Crystal  Case  Functional  Remark  C_Q(¹⁷O) [MHz]
amorphous InGaZnO4 (cooled at 3 K/ps)  O atom (bonded to 2 In, 1 Ga and 1 Zn; 3.74 Å from the defect) at an O vacancy (charge +2; the missing O was bonded to 2 In, 1 Ga and 1 Zn; nearest metals In at 2.3 Å, Zn at 2.4 Å, In at 2.4 Å, Ga at 2.7 Å and Zn at 3.2 Å)  LAK on r2SCAN geometries  such values missed their lab check; a learned potential made the glass  3.78